- magnesium titanium indium sulfide (Mg2TiIn3S8) [R-3m], Va_S^0 center (next to 3 In and 1 Mg), 28-site supercell, all Δμ = 0 relative to the elemental phases: r²SCAN+rVV10 defect formation energy 3.16 eV